Computed values

orthorhombic Sb$_{2}$Se$_{3}$ in Pnma, indium incorporated on the antimony sublattice, on the 4c site with 5 Se neighbours at a mean 2.84 Å
functional: hybrid DFT (HSE06)
nearest-neighbour In–Se distance, charge state 0: 2.58 Å
magnitude of the In displacement from its lattice site for defect charge 0: 0.44 Å
nearest-neighbour In–Se distance, charge state -2: 2.95 Å
magnitude of the In displacement from its lattice site for defect charge -2: 0.48 Å

cristobalite-like GeSe$_{2}$ in I-42d, indium incorporated on the germanium sublattice
functional: DD-RSH-CAM
nearest-neighbour In–Se distance, charge state +1: 2.52 Å
magnitude of the In displacement from its lattice site for defect charge +1: 0.19 Å
nearest-neighbour In–Se distance, charge state 0: 2.55 Å
magnitude of the In displacement from its lattice site for defect charge 0: 0.07 Å
nearest-neighbour In–Se distance, charge state -1: 2.57 Å
magnitude of the In displacement from its lattice site for defect charge -1: 0.02 Å